DD-r2SCAN + one-dimensional multiphonon theory with HSE06 coupling run on GaN, lead incorporated on the gallium sublattice (Pb(Ga)), net magnetization 0 μB (q = +1), 1 μB (q = 0) (remark: from an extrapolated curve; near or past the s-wave limit, so it only shows fast capture; such values missed their lab check badly, and real capture can be far faster) finished: electron-capture cross section of the +1 charge state at 300 K, direct multiphonon process = 1.7e-12 cm²
CCSD(T)//ωB97X-D3(BJ) run on gaseous BMe(NH3), name: ammine(methyl)boron (remark: not checked against measurements) finished: VIE = 6.36 eV, adiabatic ionisation energy = 5.93 eV